Simulation summary

MS0 predicts that BeHg2Zn2Se5 in R3m, rhombohedral (remark: doubtful: the gap is so narrow that the bands may be inverted) has a mean electron mass of 0.05 electron masses.